First-principles data

PdTeO4 (space group C2/c) by DFT (PBEsol) (remark: doubtful) -> hole effective mass m_h* harmonically averaged over directions 3.437 m₀
CsPbSb (cesium lead antimonide) (space group P6₃mc, #186) by AM05 -> hole effective mass m_h* harmonically averaged over directions 0.341 m₀
Mg2 S4 Te1 Zn3 (space group R3m, #160) by r2SCAN meta-GGA -> hole effective mass m_h* harmonically averaged over directions 0.425 m₀
Cd1 Ga2 O6 Si1 (space group R3, #146) by DFT (PBEsol) (remark: doubtful) -> hole effective mass m_h* harmonically averaged over directions 1.979 m₀
BiIn₃Se₆ (bismuth indium selenide) (space group Pm, #6) by r2SCAN+D3(BJ) (remark: doubtful) -> hole effective mass m_h* harmonically averaged over directions 0.556 m₀
SnPbTi₂O₆ (tin lead titanium oxide) (space group I4mm, #107) by DFT (PBEsol) -> hole effective mass m_h* harmonically averaged over directions 0.567 m₀, arithmetic mean of the Voigt and Reuss shear moduli 40.16 GPa, Young's modulus (Voigt–Reuss–Hill average) 101.6 GPa, maximum zone-centre phonon frequency ω_max of the modelled cell 825.5 cm^-1, energy relative to the composition-weighted average of PbTiO₃ and SnTiO₃ in their P4mm forms -1.422 meV/atom, VRH Poisson's ratio 0.265
Br4 Cs5 H1 (space group I4/m, #87) by optPBE-vdW (remark: doubtful) -> hole effective mass m_h* harmonically averaged over directions 3.510 m₀
LiMgZrAu intermetallic (space group F4̄3m, #216) by r2SCAN meta-GGA -> hole effective mass m_h* harmonically averaged over directions 0.309 m₀
CsK₃S₂ (cesium potassium sulfide) (space group P4̄m2, #115) by DFT (PBEsol) -> hole effective mass m_h* harmonically averaged over directions 2.016 m₀, arithmetic mean of the Voigt and Reuss shear moduli 7.34 GPa, Young's modulus (Voigt–Reuss–Hill average) 19.50 GPa, C11 29.39 GPa, C12 16.05 GPa
La₃YO₈ (lanthanum yttrium oxide) (space group Cm, #8) by AM05 -> hole effective mass m_h* harmonically averaged over directions 1.387 m₀, energy relative to the composition-weighted average of LaO₂ and YO₂ in their Amm2 forms -0.212 meV/atom
B2 Ga1 N1 P2 (space group P3m1, #156) by AM05 -> hole effective mass m_h* harmonically averaged over directions 0.367 m₀
MgCd₂Zn₅S₈ (magnesium cadmium zinc sulfide) (space group P3m1, #156) by r2SCAN meta-GGA (remark: doubtful: two programs disagree under PBEsol) -> hole effective mass m_h* harmonically averaged over directions 0.695 m₀
Sr₂AlTaO₆ (strontium aluminum tantalum oxide) (space group C2/m, #12) by r2SCAN meta-GGA (remark: doubtful) -> hole effective mass m_h* harmonically averaged over directions 1.139 m₀
K4AuICl2 (space group P2/m) by DFT (PBEsol) (remark: doubtful) -> hole effective mass m_h* harmonically averaged over directions 1.388 m₀
RbMgInBr₆ (rubidium magnesium indium bromide) (space group P312, #149) by HSE06 hybrid DFT (remark: doubtful) -> hole effective mass m_h* harmonically averaged over directions 1.612 m₀
F2 O1 Sc2 Se1 (space group R3̄m, #166) by DFT (PBEsol) -> hole effective mass m_h* harmonically averaged over directions 0.629 m₀, arithmetic mean of the Voigt and Reuss shear moduli 54.49 GPa, Young's modulus (Voigt–Reuss–Hill average) 143.4 GPa, C11 197.9 GPa, C12 123.4 GPa